Calculated properties

[DFT (r2SCAN)] ilmenite SnZnO3: hole mass in the heaviest direction = 4.71 mₑ, holes' distance to the next band at their edge = 0.36 eV, electrons' least distance to the next band, among the states near their edge = 3.98 eV, holes' least distance to the next band, among the states near their edge = 0.00 eV
[a calculation of effective masses (r²SCAN on HSE06's structure, without spin-orbit coupling)] TlRb2H3S3 [Cm, #8] (remark: or more): hole mass in the heaviest direction = 50 mₑ
[r²SCAN+rVV10] Hg3Cs2Se4 [C222, #21]: hole mass in the heaviest direction = 1.78 mₑ, holes' distance to the next band at their edge = 0.25 eV, electrons' least distance to the next band, among the states near their edge = 1.04 eV, holes' least distance to the next band, among the states near their edge = 0.15 eV
[r²SCAN+rVV10] Zn3Te2I2 [P-4m2, #115]: hole mass in the heaviest direction = 1.74 mₑ, holes' distance to the next band at their edge = 0.00 eV, electrons' least distance to the next band, among the states near their edge = 0.77 eV, holes' least distance to the next band, among the states near their edge = 0.00 eV, mean electron mass within the layers = 0.19 mₑ